First-principles data

[r²SCAN] BaCa3Sn2Sb4 in C2 (remark: doubtful: it includes the strain energy of another functional's geometry): energy of mixing from Ba2SnSb2 and Ca2SnSb2 in the Immm structure = 27.35 meV/atom
[r²SCAN+SOC] SrRhAl4Si2 in P4/mmm, substitutional silver on the rhodium site (Ag_Rh), with 12.5% silver: density of states within about 0.4 eV of the Fermi level = 0.229 states/eV per atom
[PBEsol] Cu3GeO4 in Pmn21, (110) surface plane, 8.3-Å-thick slab: net magnetic moment = 0.1 μB/atom
[r²SCAN] AgAl3AsPTe2 in I212121: hole mass (harmonic mean over directions) = 0.669 m_e, energy of mixing from AgAl3As2Te2 and AgAl3P2Te2 in the P-4m2 structure = 0.637 meV/atom
[SevenNet-l3i5 (machine-learned potential)] NiPd3Au2Zn2 in Fmmm: bulk modulus = 152 GPa
[r²SCAN] Ti2Co2Pd in P4/mbm, (101) surface, 7.9 Å film: computed band gap = 0.0 eV
[r²SCAN] ZrPd2Zn2 in P4/mbm: lattice constant a = 7.405 Å, lattice constant c = 2.862 Å, density = 9.203 g/cm³, mean distance to the nearest neighbour = 2.587 Å, shortest distance between two atoms = 2.481 Å
[HSE06] Sc4IrPt2Zn in R-3m, neutral missing zinc atom (v_Zn), 32-site supercell, all Δμ = 0 relative to the elemental phases (remark: doubtful: it includes the strain energy of another functional's geometry): formation energy = 0.3 eV